| Formula | Symmetry | Case | Theory | Remark | Isotropic hyperfine coupling constant of ¹⁷⁷Hf [MHz] | ¹⁷⁷Hf anisotropic hyperfine parameter b (A∥ = a + 2b) [MHz] |
|---|---|---|---|---|---|---|
| HfO2 | Pca21 | C on O's site next to Ti on Hf's site, charge +1, spin 1/2, on the O site with 3 Hf at a mean 2.10 Å, about C1 symmetry, nucleus: Hf with 7 O at 2.04 to 2.42 Å, 3.23 Å from the atom with the most spin | PBEsol on HSE06 geometries | hardly checked against measurements for such a metal; this charge is never the stable one; the electron may be partly the host's own; the isotropic part lacks core polarization | 27.8 | 1.66 |